gaseous Si(vinyl)Cl2, name: dichloro(vinyl)silicon by binary-encounter-Bethe (BEB) theory on Hartree-Fock orbitals with an ωB97M-V threshold (remark: this method missed its lab check) → maximum total electron ionization cross section σ_max 13.7 Å²
gaseous BCl(NMe2), name: chloro(dimethylamido)boron by binary-encounter-Bethe (BEB) theory on Hartree-Fock orbitals with an ωB97M-V threshold (remark: this method missed its lab check) → maximum total electron ionization cross section σ_max 12.3 Å²
gaseous c-C5HF7, name: 1,3,3,4,4,5,5-heptafluorocyclopentene by binary-encounter-Bethe (BEB) theory on G0W0 levels//ωB97X-D3(BJ) (remark: this method missed its lab check) → maximum total electron ionization cross section σ_max 15.8 Å²
gaseous Mn(CO)3, name: tricarbonylmanganese by binary-encounter-Bethe (BEB) theory on G0W0 levels//ωB97X-D3(BJ) (remark: not checked against measurements) → maximum total electron ionization cross section σ_max 13.9 Å², incident electron energy at maximum ionization cross section 94 eV
gaseous TeF5, name: tellurium pentafluoride by binary-encounter-Bethe (BEB) theory on G0W0 levels//ωB97X-D3(BJ) (remark: this method missed its lab check) → maximum total electron ionization cross section σ_max 9.27 Å²
gaseous i-C3F7I, name: heptafluoro-2-iodopropane by binary-encounter-Bethe (BEB) theory on G0W0 levels//ωB97X-D3(BJ) (remark: this method missed its lab check) → maximum total electron ionization cross section σ_max 16.7 Å²
gaseous B(OMe), name: methoxoboron by binary-encounter-Bethe (BEB) theory on Hartree-Fock orbitals with an ωB97M-V threshold (remark: this method missed its lab check) → maximum total electron ionization cross section σ_max 5.93 Å²
gaseous ZnEt(SMe), name: ethyl(methanethiolato)zinc by binary-encounter-Bethe (BEB) theory on Hartree-Fock orbitals with an ωB97M-V threshold (remark: this method missed its lab check) → maximum total electron ionization cross section σ_max 15.2 Å²